According to MS0, Ac2La4O8IBr (space group I4/mmm) (remark: doubtful: it includes the strain energy of another functional's geometry) has an energy of mixing from AcLa2O4I and AcLa2O4Br in the P4/mmm structure of 0.707 meV/atom.